Calculated properties

C<sub>18</sub>H<sub>16</sub>FNO [P2<sub>1</sub>]; r²SCAN+rVV10 shifted to the HSE06 gap; threshold energy for direct absorption of 1 per micrometer: 4.07 eV; calculated excess of the optical onset over the energy gap: 0.00 eV; threshold energy for direct absorption of 10 per micrometer: 4.20 eV; direct-transition absorption coefficient α(589 nm): 0.00 per μm; ideal solar cell efficiency for a 0.5 μm thick absorber with direct absorption only: 0.0 %
Li<sub>2</sub>SmGdF<sub>8</sub> [I-4]; r²SCAN shifted to the HSE06 gap (remark: 4f levels left out); threshold energy for direct absorption of 1 per micrometer: 10.05 eV; calculated excess of the optical onset over the energy gap: 0.02 eV; threshold energy for direct absorption of 10 per micrometer: 11.61 eV; direct-transition absorption coefficient α(589 nm): 0.00 per μm; ideal solar cell efficiency for a 0.5 μm thick absorber with direct absorption only: 0.0 %
K<sub>2</sub>TiF<sub>5</sub> [Pnma]; r²SCAN+U shifted to the HSE06 gap; threshold energy for direct absorption of 1 per micrometer: 3.39 eV; calculated excess of the optical onset over the energy gap: 0.14 eV; threshold energy for direct absorption of 10 per micrometer: 7.97 eV; direct-transition absorption coefficient α(589 nm): 0.00 per μm; ideal solar cell efficiency for a 0.5 μm thick absorber with direct absorption only: 0.9 %
TlAgThCl<sub>6</sub> [P-31c]; r²SCAN+rVV10 shifted to the HSE06 gap; threshold energy for direct absorption of 1 per micrometer: 5.10 eV; calculated excess of the optical onset over the energy gap: 0.31 eV; threshold energy for direct absorption of 10 per micrometer: 5.34 eV; direct-transition absorption coefficient α(589 nm): 0.00 per μm; ideal solar cell efficiency for a 0.5 μm thick absorber with direct absorption only: 0.0 %
KLiMgS<sub>2</sub> [C2/m]; r²SCAN shifted to the HSE06 gap; threshold energy for direct absorption of 1 per micrometer: 4.12 eV; calculated excess of the optical onset over the energy gap: 0.07 eV; threshold energy for direct absorption of 10 per micrometer: 5.04 eV; direct-transition absorption coefficient α(589 nm): 0.00 per μm; ideal solar cell efficiency for a 0.5 μm thick absorber with direct absorption only: 0.0 %
bastnäsite (cerium fluorocarbonate); r²SCAN+U shifted to the HSE06 gap; threshold energy for direct absorption of 1 per micrometer: 4.72 eV; calculated excess of the optical onset over the energy gap: 0.09 eV; threshold energy for direct absorption of 10 per micrometer: 7.58 eV; direct-transition absorption coefficient α(589 nm): 0.00 per μm; ideal solar cell efficiency for a 0.5 μm thick absorber with direct absorption only: 0.0 %
CsRb2YF6 [C2/m]; r²SCAN shifted to the HSE06 gap; threshold energy for direct absorption of 1 per micrometer: 8.24 eV; calculated excess of the optical onset over the energy gap: 0.25 eV; threshold energy for direct absorption of 10 per micrometer: 9.39 eV; direct-transition absorption coefficient α(589 nm): 0.00 per μm; ideal solar cell efficiency for a 0.5 μm thick absorber with direct absorption only: 0.0 %
RbVO(P<sub>2</sub>O<sub>7</sub>) [P2<sub>1</sub>/c]; r²SCAN shifted to the HSE06 gap; threshold energy for direct absorption of 1 per micrometer: 3.54 eV; calculated excess of the optical onset over the energy gap: 0.04 eV; threshold energy for direct absorption of 10 per micrometer: 3.74 eV; direct-transition absorption coefficient α(589 nm): 0.00 per μm; ideal solar cell efficiency for a 0.5 μm thick absorber with direct absorption only: 1.1 %
C<sub>12</sub>H<sub>16</sub>Br<sub>2</sub>O<sub>2</sub> [P-1]; r²SCAN+rVV10 shifted to the HSE06 gap; threshold energy for direct absorption of 1 per micrometer: 4.67 eV; calculated excess of the optical onset over the energy gap: 0.23 eV; threshold energy for direct absorption of 10 per micrometer: 4.75 eV; direct-transition absorption coefficient α(589 nm): 0.00 per μm; ideal solar cell efficiency for a 0.5 μm thick absorber with direct absorption only: 0.0 %
Rb<sub>2</sub>VF<sub>6</sub> [Immm]; r²SCAN+U shifted to the HSE06 gap; threshold energy for direct absorption of 1 per micrometer: 3.42 eV; calculated excess of the optical onset over the energy gap: 0.10 eV; threshold energy for direct absorption of 10 per micrometer: 6.57 eV; direct-transition absorption coefficient α(589 nm): 0.00 per μm; ideal solar cell efficiency for a 0.5 μm thick absorber with direct absorption only: 0.3 %
Cs3RbH4 [I4/mmm]; r²SCAN+rVV10 shifted to the HSE06 gap; threshold energy for direct absorption of 1 per micrometer: 3.23 eV; calculated excess of the optical onset over the energy gap: 0.08 eV; threshold energy for direct absorption of 10 per micrometer: 3.88 eV; direct-transition absorption coefficient α(589 nm): 0.00 per μm; ideal solar cell efficiency for a 0.5 μm thick absorber with direct absorption only: 2.7 %
CsCaPuBr<sub>6</sub> [P-31c]; r²SCAN+rVV10 shifted to the HSE06 gap; threshold energy for direct absorption of 1 per micrometer: 5.52 eV; calculated excess of the optical onset over the energy gap: 2.00 eV; threshold energy for direct absorption of 10 per micrometer: 6.17 eV; direct-transition absorption coefficient α(589 nm): 0.00 per μm; ideal solar cell efficiency for a 0.5 μm thick absorber with direct absorption only: 0.1 %
CaMg<sub>30</sub>NiO<sub>32</sub> [P4/mmm]; r²SCAN+U shifted to the HSE06 gap; threshold energy for direct absorption of 1 per micrometer: 6.12 eV; calculated excess of the optical onset over the energy gap: 0.48 eV; threshold energy for direct absorption of 10 per micrometer: 7.01 eV; direct-transition absorption coefficient α(589 nm): 0.00 per μm; ideal solar cell efficiency for a 0.5 μm thick absorber with direct absorption only: 0.0 %
K<sub>2</sub>PbSnCl<sub>6</sub> [R3]; r²SCAN shifted to the HSE06 gap + SOC; threshold energy for direct absorption of 1 per micrometer: 3.02 eV; calculated excess of the optical onset over the energy gap: 0.02 eV; threshold energy for direct absorption of 10 per micrometer: 3.49 eV; direct-transition absorption coefficient α(589 nm): 0.00 per μm; ideal solar cell efficiency for a 0.5 μm thick absorber with direct absorption only: 4.0 %
C<sub>8</sub>H<sub>9</sub>N<sub>3</sub>S [P2<sub>1</sub>]; r²SCAN+rVV10 shifted to the HSE06 gap; threshold energy for direct absorption of 1 per micrometer: 4.47 eV; calculated excess of the optical onset over the energy gap: 0.04 eV; threshold energy for direct absorption of 10 per micrometer: 4.48 eV; direct-transition absorption coefficient α(589 nm): 0.00 per μm; ideal solar cell efficiency for a 0.5 μm thick absorber with direct absorption only: 0.0 %
CaAl<sub>2</sub>TeO<sub>6</sub> [C2/c]; r²SCAN shifted to the HSE06 gap; threshold energy for direct absorption of 1 per micrometer: 4.54 eV; calculated excess of the optical onset over the energy gap: 0.04 eV; threshold energy for direct absorption of 10 per micrometer: 4.62 eV; direct-transition absorption coefficient α(589 nm): 0.00 per μm; ideal solar cell efficiency for a 0.5 μm thick absorber with direct absorption only: 0.0 %